Computed values

Mg2Au3Hg4 (C2/m) | PBEsol | average DOS within approximately ±0.4 eV of the Fermi level: 0.272 states/eV per atom
CdHgO2 (Pmmn) | r2SCAN+rVV10 | average DOS within approximately ±0.4 eV of the Fermi level: 0.286 states/eV per atom
La2AgSi (P21/m), neutral Si interstitial, 32-atom cell | r2SCAN+SOC | average DOS within approximately ±0.4 eV of the Fermi level: 0.824 states/eV per atom
YScAgIn (F-43m), neutral indium on the silver site (In_Ag), 32-atom cell | r2SCAN+SOC | average DOS within approximately ±0.4 eV of the Fermi level: 0.729 states/eV per atom
YIrSi (Pnma), hafnium atom occupying an yttrium lattice site (Hf_Y), 12.5% Hf | r2SCAN | average DOS within approximately ±0.4 eV of the Fermi level: 0.371 states/eV per atom
Zr4H3F (I-42m) | PBEsol | average DOS within approximately ±0.4 eV of the Fermi level: 0.512 states/eV per atom
Sc6SiSe3S2 (C2/m), indium atom occupying a scandium lattice site (In_Sc) (site 2 of 2), 1 in 18 | PBEsol | average DOS within approximately ±0.4 eV of the Fermi level: 0.442 states/eV per atom
La8Sb4AsS3 (C2/m) | PBEsol | average DOS within approximately ±0.4 eV of the Fermi level: 0.392 states/eV per atom | isotropic shear modulus μ (Hill approximation): 37.05 GPa | Young's modulus E in the Hill approximation: 93.96 GPa | energy of mixing ΔE_mix (reference states: La8As5S3 and La8Sb5S3, both in space group R-3m): 19.24 meV per atom | VRH Poisson's ratio: 0.268 | speed of sound (longitudinal, polycrystalline): 4.341 km s⁻¹
Ba2TiRuO6 (Cmmm) | EV93 | average DOS within approximately ±0.4 eV of the Fermi level: 0.262 states/eV per atom | spin polarisation of the electronic states near the Fermi level: -33.06 % | maximum site-projected spin moment: 1.343 Bohr magnetons
LuPd3Au (Cm) | HSE06 | average DOS within approximately ±0.4 eV of the Fermi level: 0.379 states/eV per atom
NbPd6Zn (P4/mmm) | r2SCAN+SOC | average DOS within approximately ±0.4 eV of the Fermi level: 0.439 states/eV per atom
TaNbMoAl9 (Cm), neutral aluminum monovacancy (V_Al) (next to 8 Al, 2 Nb and 2 Ta), 36-atom cell | r2SCAN | average DOS within approximately ±0.4 eV of the Fermi level: 0.221 states/eV per atom | cell spin magnetic moment: 0.000 Bohr magnetons | maximum site-projected spin moment: 0.000 Bohr magnetons
HfPtNi4 (F-43m) | r2SCAN | average DOS within approximately ±0.4 eV of the Fermi level: 1.031 states/eV per atom
TaTi3Si4 (Cmc21) | v2-sregTM | average DOS within approximately ±0.4 eV of the Fermi level: 0.465 states/eV per atom
Sr2Ir5Ge4 (Fmmm), neutral strontium monovacancy (V_Sr), 33-atom cell | r2SCAN | average DOS within approximately ±0.4 eV of the Fermi level: 0.326 states/eV per atom
Hf3ZrN3 (R3m), B substituting for N (site 3 of 3), 1 in 12 | PBEsol | average DOS within approximately ±0.4 eV of the Fermi level: 0.450 states/eV per atom
GeSi6C6Sn (Cm), neutral Si vacancy (site 5 of 6), 28-atom cell | HSE06 | average DOS within approximately ±0.4 eV of the Fermi level: 0.009 states/eV per atom
Zr2Ti2CrN5 (I4mm), neutral zirconium monovacancy (V_Zr) (site 2 of 2), 50-atom cell | r2SCAN (remark: not the ground state) | average DOS within approximately ±0.4 eV of the Fermi level: 0.300 states/eV per atom | spin polarisation of the electronic states near the Fermi level: 4.07 % | maximum site-projected spin moment: 2.642 Bohr magnetons
PdAu5In2 (Pbam) | r2SCAN+SOC | average DOS within approximately ±0.4 eV of the Fermi level: 0.356 states/eV per atom
Ag12CuIn3 (P4/mmm), neutral indium monovacancy (V_In) (site 1 of 2), 32-atom cell | r2SCAN | average DOS within approximately ±0.4 eV of the Fermi level: 0.286 states/eV per atom
MgLa2Ni3Sb4 (P-4m2), neutral lanthanum monovacancy (V_La), 30-atom cell | MS-B86bl | average DOS within approximately ±0.4 eV of the Fermi level: 0.419 states/eV per atom
Nb2W2S5Se3 (P1) | LDA | average DOS within approximately ±0.4 eV of the Fermi level: 0.389 states/eV per atom
Sr2Pd4CuGe3 (C222), gold atom occupying a palladium lattice site (Au_Pd) (site 2 of 3), 1 in 12 | PBEsol | average DOS within approximately ±0.4 eV of the Fermi level: 0.510 states/eV per atom
CaNi4Ge6 (I-42m) | MVS | average DOS within approximately ±0.4 eV of the Fermi level: 0.403 states/eV per atom
ZrSi2 (C2/c), Cd substituting for Zr, 1 in 10 | r2SCAN | average DOS within approximately ±0.4 eV of the Fermi level: 0.217 states/eV per atom
Cu6SnO8 (Fm-3m) | r2SCAN | average DOS within approximately ±0.4 eV of the Fermi level: 0.431 states/eV per atom
BaPtIn3 (P4/nmm), neutral indium monovacancy (V_In) (next to 4 Pt), 30-atom cell | r2SCAN | average DOS within approximately ±0.4 eV of the Fermi level: 0.456 states/eV per atom
HfZr3P4 (Pm-3m) | HSE06 | average DOS within approximately ±0.4 eV of the Fermi level: 0.370 states/eV per atom
SrCaSi4 (P-3m1), scandium atom occupying a calcium lattice site (Sc_Ca), 1 in 4 | vdW-DF-C09 | average DOS within approximately ±0.4 eV of the Fermi level: 0.246 states/eV per atom
Hf2AlN MAX phase, neutral nitrogen monovacancy (V_N), 32-atom cell | HSE06 | average DOS within approximately ±0.4 eV of the Fermi level: 0.369 states/eV per atom
Ag3Al5 (P2/m), neutral silver monovacancy (V_Ag) (next to 6 Ag and 6 Al), 32-atom cell | LDA | average DOS within approximately ±0.4 eV of the Fermi level: 0.312 states/eV per atom
HfZrMoIr (F-43m) | HSE06 | average DOS within approximately ±0.4 eV of the Fermi level: 0.669 states/eV per atom